First-principles data

When Co₂Ga₂Ir₂RuZn (P4mm) is calculated with HISS, the magnetization M is 0.65 Bohr magnetons per atom.
We ran HSE06 on F₃K₃O₃Te (R3) (+1.5% (0001) biaxial strain) and found that its ε⊥ (normal to the (0001) plane) is -1.792 %.
When Ge₅SiV₂W (P1) is calculated with HSE06, the calculated energy band gap is 0.00 eV.
We ran HISS on AlGaNp (P6₃/mmc) and found that its calculated energy band gap is 0.00 eV.